DFT results

amorphous 42.6Ta2O5–21.3Sc2O3–27.9HfO2–8.2SiO2 (mol%) by DFT-r2SCAN (remark: a learned potential made the glass) -> static relative permittivity 19.3
amorphous 44.9In2O3–37.7SiO2–17.4ZnO (mol%) by DFT-r2SCAN (remark: a learned potential made the glass) -> static relative permittivity 11.7